Simulation summary

Formula  Space group  Case  Theory  Remark  Substitution energy E_sub [eV]
W2C  Pbcn  Si substituting for C, 1 in 8  DFT (LDA)  doubtful: it includes the strain energy of another functional's geometry  3.63
zeta-Sn3Cu10  P63/m, #176  silver substitutional on copper (Ag_Cu) (site 1 of 4), 1 in every 20 substituted  PET-OMat-S (machine-learned potential)  -  0.09
AuNi4La2Sb3  P-4m2, #115  silver substitutional on gold (Ag_Au), 1 in every 4 substituted  DFT (r2SCAN)  -  0.48
In5Al2Sb7  Cm  Cd substituting for In (site 1 of 5), 1 in 15  r2SCAN+D3(BJ)  -  0.64
InCa3NSb2  Immm, #71  silicon substitutional on antimony (Si_Sb), 1 in every 10 substituted  hybrid DFT (HSE06)  -  2.28
SrAgAl6  P4/mmm  Zn substituting for Ag, 1 in 4  mBEEF  doubtful: it includes the strain energy of another functional's geometry  0.47
PtY2Si3  P6/mmm, #191  titanium substitutional on yttrium (Ti_Y) (next to 12 Si), 1 in every 8 substituted  DFT-PBEsol  doubtful  2.10
RhCa2  Fm-3m, #225  lead substitutional on rhodium (Pb_Rh), 1 in every 16 substituted  hybrid DFT (HSE06)  -  -0.81
RhIr3  P4/mmm, #123  nickel substitutional on iridium (Ni_Ir) (next to 12 Ir), 1 in every 24 substituted  DFT (r2SCAN)  -  0.17
ZrRhNiIn  F-43m  Ga substituting for In, 1 in 8  r2SCAN+rVV10  -  -0.26
α-quartz SiO2  P3221, #154  lead substitutional on silicon (Pb_Si), 1 in every 9 substituted  hybrid DFT (HSE06)  -  7.96
Sn4AuNi2  R-3m, #166  palladium substitutional on gold (Pd_Au), 1 in every 4 substituted  DFT-PBEsol  -  -0.59
SnBi12O20  I23, #197  phosphorus substitutional on oxygen (P_O) (3-fold site), 1 in every 20 substituted  MACE-MPA-0+D3(BJ) (machine-learned potential)  -  4.43
ordered Hg0.875Zn0.125Te  Amm2, #38  aluminum substitutional on mercury (Al_Hg) (site 2 of 4), 1 in every 14 substituted  optB88-vdW  doubtful: it includes the strain energy of another functional's geometry  -0.71
GaInNAs  Pmc21, #26  carbon substitutional on nitrogen (C_N), 1 in every 8 substituted  hybrid DFT (HSE06)  doubtful: it includes the strain energy of another functional's geometry  2.38
NiMnN2  I-42d, #122  zinc substitutional on nickel (Zn_Ni), 1 in every 8 substituted  r2SCAN+rVV10  -  0.06